crednerite CuMnO₂ was studied in spin-polarised G₀W₀@r2SCAN (with PBEsol+U's spin-orbit coupling added), where its CBM spin splitting (G0W0+SOC, r²SCAN starting point) equals 0.00 eV, its Eg (r²SCAN+G₀W₀+SOC) equals 1.56 eV and its position of the lowest empty d state relative to the CBM from r²SCAN-based G₀W₀ with spin-orbit coupling equals 0.00 eV.